DFT results

WCl6 adsorbed on bare α-Al2O3(0001), coverage 0.73 per nm², reacted: split into WOCl5 (with O from the surface, on Al) and Cl (on Al), 1 W-Cl bond opened
functional: rev-vdW-DF2//r2SCAN+rVV10
remark: not checked against measurements; other products may be lower
E_ads for reactive adsorption from the gas phase (negative if exothermic): -3.02 eV

BF3 adsorbed on bare CoSi2(111), ending in a Si-Co-Si trilayer, coverage 0.91 per nm², reacted: split into BF2 (on Co) and F (on Si), 1 B-F bond opened
functional: r2SCAN+rVV10
remark: not checked against measurements; other products may be lower
E_ads for reactive adsorption from the gas phase (negative if exothermic): -0.50 eV

N adatom on GaN(0001) with 0.75 ML OH and 0.25 ML H₂O (per top-layer Ga atom), coverage 0.95 per nm², reacted: NOH2 (with H2O from the surface, on Ga)
functional: r2SCAN+rVV10
remark: not checked against measurements; the slab has an unscreened polarization field; the surface is metastable, as it has a lower form; other products may be lower
E_ads for reactive adsorption from the gas phase (negative if exothermic): -2.18 eV

atomic N adsorbed on α-cristobalite SiO2(101) with 4.9 Si-CH3 per nm², coverage 0.61 per nm², reacted: CH3N (with CH3 from the surface, on Si)
functional: ωB97M-V//r2SCAN+rVV10
remark: not checked against measurements; other products may be lower
E_ads for reactive adsorption from the gas phase (negative if exothermic): -3.64 eV

SiMe3Cl adsorbed on bare cubic TaN(100), distorted, coverage 0.65 per nm², reacted: split into SiC3H9 (on Ta) and Cl (on Ta), 1 Si-Cl bond opened
functional: r2SCAN+rVV10
remark: this method missed its lab check; the thin slab distorts; the surface is metastable, as it has a lower form; other products may be lower
E_ads for reactive adsorption from the gas phase (negative if exothermic): -2.17 eV

F₂ on the bare surface of amorphous InGaZnO₄, coverage 0.86 per nm², reacted: split into F (on Ga and Zn) and F (on Zn), 1 F-F bond opened
functional: rev-vdW-DF2//r2SCAN+rVV10
remark: not checked against measurements; one small patch, and a learned potential made the glass; other products may be lower
E_ads for reactive adsorption from the gas phase (negative if exothermic): -4.05 eV

O₃/aminated m-HfO₂(001) (3.8 μ-NH₂ and 3.8 μ-OH per nm²), coverage 0.95 per nm², reacted: split into O2H (with H from the surface, on Hf) and NOH2 (with NH2 from the surface, unbound), 1 O-O bond opened
functional: r2SCAN+rVV10
remark: not checked against measurements; the surface is metastable, as it has a lower form; other products may be lower
E_ads for reactive adsorption from the gas phase (negative if exothermic): -1.35 eV

B₂H₆ on Mo(110) bearing a (2×1) half layer of O at threefold sites, coverage 0.89 per nm², reacted: split into B2H5 (on Mo and O) and H (on Mo), 2 B-H bonds opened
functional: rev-vdW-DF2
remark: not checked against measurements; other products may be lower
E_ads for reactive adsorption from the gas phase (negative if exothermic): -1.16 eV

HCl on fluorinated bixbyite Y₂O₃(111) (3.1 bridging F/nm²), coverage 0.52 per nm², reacted: split into Cl (on Y) and H (on O), 1 Cl-H bond opened
functional: HSE06-D3//r2SCAN+rVV10
remark: not checked against measurements; other products may be lower
E_ads for reactive adsorption from the gas phase (negative if exothermic): -2.83 eV

O₃ adsorbed on a freestanding MoS₂ monolayer with one S vacancy per 16 top-layer S sites, coverage 0.72 per nm², reacted: split into O (on Mo) and O2 (unbound), 1 O-O bond opened
functional: HSE06-D3//r2SCAN+rVV10
remark: not checked against measurements; other products may be lower
E_ads for reactive adsorption from the gas phase (negative if exothermic): -6.29 eV

F₂ on clean NiSi(010) (Pnma setting, b the shortest axis), coverage 0.89 per nm², reacted: split into 2 × F (on Si), 1 F-F bond opened
functional: r2SCAN+rVV10
remark: not checked against measurements; the thin slab distorts; the surface is metastable, as it has a lower form
E_ads for reactive adsorption from the gas phase (negative if exothermic): -9.40 eV

AlCl₃(ads) on bare β-phase Si₃N₄(0001), coverage 0.67 per nm², reacted: split into Al (on N) and 3 × Cl (on Si), 3 Al-Cl bonds opened
functional: rev-vdW-DF2//r2SCAN+rVV10
remark: not checked against measurements; counts from the monomer, though the vapour can be largely dimers; the surface is metastable, as it has a lower form; other products may be lower
E_ads for reactive adsorption from the gas phase (negative if exothermic): -5.33 eV